Calculations on magnesium segregated at the Mo(110)∥Ti(0001) coincidence interface (one solute atom per 1.05 nm², with Ti strained 1.4% and -0.6% to fit a 15:14 surface-cell match at 0.4° rotation) with r2SCAN meta-GGA (remark: not checked against measurements; an idealized interface, with no sites tried inside the Ti; the partner has distorted; a lower, rearranged form isn't counted; the host has moments that may be an artifact) yield a free-surface segregation energy of a substitutional solute in molybdenum, segregated to the Mo fracture surface (negative if bound) of -1.25 eV.
Calculations on Cr at the symmetric Σ17 [001] tilt grain boundary with (530) boundary plane in bcc Mo (area per solute atom of 0.87 nm²) with r2SCAN meta-GGA (remark: not checked against measurements) yield a surface binding energy of the solute relative to a substitutional site in bulk Mo, negative for binding, for the site inherited from the cleaved boundary of -0.47 eV.